Calculated properties

[HSE06 on r2SCAN geometries] indium gallium oxide (amorphous, 2 In per 1 Ga), O atom (bonded to 3 In; 3.29 Å from the defect) at interstitial H (charge -1; as H on metal; nearest metals Ga at 1.5 Å, Ga at 2.6 Å, Ga at 2.9 Å, In at 2.9 Å and In at 3.3 Å) (remark: such values missed their lab check; a learned potential made the glass; usually not the lowest form at this charge; includes a lasting rearrangement of the glass): NQCC C_Q for ¹⁷O = 3.90 MHz
[LAK on r2SCAN geometries] amorphous In-Zn oxide (In:Zn = 1:1), O atom (bonded to 2 In and 2 Zn; 3.13 Å from the defect) at interstitial H (charge -1; as a hydroxyl; nearest metals Zn at 2.5 Å, Zn at 2.5 Å, Zn at 2.6 Å, In at 2.6 Å and In at 2.6 Å) (remark: such values missed their lab check; a learned potential made the glass; metals trap two of the electrons, and in HSE06 such forms are almost never as stable as charge +1): NQCC C_Q for ¹⁷O = -2.57 MHz
[r2SCAN] InGaZnO4 in a low-density amorphous state at 4.75 g/cm³, O atom (neighbours Ga at 1.81 Å (which has 4 O), Zn at 2.03 Å (4 O), In at 2.12 Å (4 O); 3.02 Å from the defect) at an O vacancy holding one H (charge +1; as H on metal; the missing O was bonded to 1 In and 2 Ga; nearest metals In at 2.0 Å, Ga at 2.7 Å, Ga at 2.9 Å, Zn at 3.2 Å and Zn at 3.3 Å) (remark: such values missed their lab check; a learned potential made the glass; includes a lasting rearrangement of the glass): NQCC C_Q for ¹⁷O = 5.34 MHz, η (EFG) = 0.32
[r2SCAN] amorphous mixed oxide of indium, gallium and zinc in the atomic proportions 1:3:2, O atom (bonded to 3 Ga at 1.83 to 1.88 Å), sample 1, generated by quenching, no defect introduced (remark: such values missed their lab check; a learned potential made the glass): NQCC C_Q for ¹⁷O = 5.32 MHz, η (EFG) = 0.20
[r2SCAN] amorphous mixed oxide of indium, gallium and zinc in the atomic proportions 1:3:6, O atom (bonded to 4 Zn at 1.91 to 2.09 Å), sample 4, generated by quenching, no defect introduced (remark: such values missed their lab check; a learned potential made the glass): NQCC C_Q for ¹⁷O = 0.99 MHz, η (EFG) = 0.15
[LAK on r2SCAN geometries] amorphous Ga2O3 (a-Ga2O3), O atom (bonded to 3 Ga; 3.24 Å from the defect) at an O vacancy holding one H (charge -1; as H on metal; the missing O was bonded to 3 Ga; nearest metals Ga at 1.7 Å, Ga at 1.9 Å, Ga at 2.2 Å, Ga at 2.7 Å and Ga at 3.2 Å) (remark: such values missed their lab check; a learned potential made the glass; metals trap two of the electrons, and in HSE06 such forms are almost never as stable as charge +1): NQCC C_Q for ¹⁷O = 4.60 MHz
[HSE06 on r2SCAN geometries] gallium zinc oxide (amorphous, 5 Ga per 1 Zn), O atom (bonded to 2 Ga and 1 Zn; 2.70 Å from the defect) at interstitial H (charge -1; as H on metal; nearest metals Ga at 1.6 Å, Ga at 2.5 Å, Ga at 2.8 Å, Ga at 3.0 Å and Ga at 3.3 Å) (remark: such values missed their lab check; a learned potential made the glass; usually not the lowest form at this charge): NQCC C_Q for ¹⁷O = 6.51 MHz
[r2SCAN] amorphous mixed oxide of indium, gallium and zinc in the atomic proportions 2:1:2, O atom (bonded to 2 In and 2 Zn; 2.95 Å from the defect) at an O vacancy (charge 0; the missing O was bonded to 2 Ga and 1 Zn; nearest metals Ga at 1.4 Å, Ga at 1.7 Å, Zn at 2.0 Å, Zn at 3.0 Å and In at 3.2 Å) (remark: such values missed their lab check; a learned potential made the glass): NQCC C_Q for ¹⁷O = -3.55 MHz, η (EFG) = 0.49
[LAK on r2SCAN geometries] indium gallium oxide (amorphous, 3 In per 1 Ga), O atom (bonded to 3 In at 2.04 to 2.07 Å), sample 3, generated by quenching, no defect introduced (remark: such values missed their lab check; a learned potential made the glass): NQCC C_Q for ¹⁷O = 5.34 MHz
[LAK on r2SCAN geometries] amorphous In-Ga-Zn oxide (In:Ga:Zn = 5:1:3), O atom (bonded to 3 In and 1 Zn; 3.47 Å from the defect) at interstitial H (charge +1; as a hydroxyl; nearest metals Zn at 2.4 Å, In at 2.7 Å, In at 2.9 Å, In at 2.9 Å and In at 2.9 Å) (remark: such values missed their lab check; a learned potential made the glass; includes a lasting rearrangement of the glass): NQCC C_Q for ¹⁷O = -2.23 MHz
[r2SCAN] indium gallium oxide (amorphous, 1 In per 5 Ga), O atom (bonded to 3 Ga; 2.75 Å from the defect) at interstitial H (charge -1; as H on metal; nearest metals Ga at 1.6 Å, Ga at 2.6 Å, Ga at 3.1 Å, Ga at 3.2 Å and Ga at 3.3 Å) (remark: such values missed their lab check; a learned potential made the glass; usually not the lowest form at this charge): NQCC C_Q for ¹⁷O = 6.02 MHz, η (EFG) = 0.47
[HSE06 on r2SCAN geometries] amorphous mixed oxide of indium, gallium and zinc in the atomic proportions 5:1:6, O atom (bonded to 1 In and 3 Zn; 3.73 Å from the defect) at interstitial H (charge -1; as a hydroxyl; nearest metals Zn at 2.4 Å, Ga at 2.5 Å, Zn at 2.6 Å, In at 2.8 Å and In at 3.0 Å) (remark: such values missed their lab check; a learned potential made the glass; it may ionize in a larger cell; metals trap two of the electrons, and in HSE06 such forms are almost never as stable as charge +1; the sign means little, as η is near 1): NQCC C_Q for ¹⁷O = -2.62 MHz
[r2SCAN] amorphous mixed oxide of indium, gallium and zinc in the atomic proportions 1:1:4, O atom (bonded to 4 Zn at 1.97 to 2.08 Å), sample 1, generated by quenching, no defect introduced (remark: such values missed their lab check; a learned potential made the glass): NQCC C_Q for ¹⁷O = -2.51 MHz, η (EFG) = 0.29
[r2SCAN] amorphous mixed oxide of indium, gallium and zinc in the atomic proportions 3:1:2, O atom (neighbours Ga at 1.87 Å (which has 4 O), In at 2.17 Å (5 O), In at 2.21 Å (6 O); 2.96 Å from the defect) at an O vacancy (charge 0; the missing O was bonded to 1 In, 1 Ga and 2 Zn; nearest metals Ga at 1.7 Å, Zn at 1.8 Å, Zn at 1.9 Å, In at 2.6 Å and Ga at 3.3 Å) (remark: such values missed their lab check; a learned potential made the glass): NQCC C_Q for ¹⁷O = 3.83 MHz, η (EFG) = 0.39
[HSE06 on r2SCAN geometries] amorphous In2O3 (a-In2O3), O atom (bonded to 3 In; 1.69 Å from the defect) at interstitial H (charge -1; as a hydroxyl; nearest metals In at 2.2 Å, In at 2.4 Å, In at 2.5 Å, In at 3.0 Å and In at 3.4 Å) (remark: such values missed their lab check; a learned potential made the glass; it may ionize in a larger cell; metals trap two of the electrons, and in HSE06 such forms are almost never as stable as charge +1): NQCC C_Q for ¹⁷O = 5.93 MHz
[r2SCAN with semicore states] amorphous In-Zn oxide (In:Zn = 1:2), O atom (bonded to 1 In and 3 Zn at 1.90 to 2.15 Å), defect-free, quenched sample 1 (remark: such values missed their lab check; a learned potential made the glass): NQCC C_Q for ¹⁷O = -2.67 MHz
[HSE06 on r2SCAN geometries] amorphous mixed oxide of indium, gallium and zinc in the atomic proportions 2:1:1, O atom (bonded to 3 In and 1 Zn; 3.16 Å from the defect) at an O vacancy holding one H (charge +1; as H on metal; the missing O was bonded to 1 In and 2 Ga; nearest metals Ga at 1.8 Å, In at 2.0 Å, Ga at 2.7 Å, Zn at 3.2 Å and In at 3.3 Å) (remark: such values missed their lab check; a learned potential made the glass): NQCC C_Q for ¹⁷O = 2.66 MHz